Sr₂HfPtO₆ (Fm3̄m, cubic), 5 GPa; DD-RSH-CAM; threshold energy for strong absorption (10 per micrometer): 6.326 eV; reflectance R at λ = 589 nm: 11.57 %; optical constant n at 589 nm: 2.031; 589 nm extinction coefficient: 0.000; optical constant n at 193 nm: 2.543; 193 nm extinction coefficient: 0.190
Mg₂InSbO₆ (R3, rhombohedral), +2% axial strain in the [0001] direction; PBEsol; threshold energy for strong absorption (10 per micrometer): 3.382 eV; reflectance R at λ = 589 nm: 13.72 %; optical constant n at 589 nm: 2.177; 589 nm extinction coefficient: 0.001; optical constant n at 193 nm: 1.974; 193 nm extinction coefficient: 0.738